NiPdPt2Co2 in P4mm, -0.75% biaxial strain in the (001) plane; DFT (PBEsol); volume 12.7 A^3/atom
TaHf3P4 in P3m1, on the lattice of Hf3ZrP4; DFT (r2SCAN); mean NN distance 2.584 angstrom; average distance from the Ta site to its 6 nearest neighbors 2.582 angstrom